Computed values

formula & space group & system & theory & result \\
\hline
NiRhP & P4/nmm, tetragonal & (100)-oriented surface, 6.9 Å thick & HISS & electron work function 4.9 eV \\
Pd2Te2SeS & P3m1 & sheet, 1 layer & rVV10 & N(E) within ~0.2 eV of E$_{F}$ 0.469 states/eV per atom \\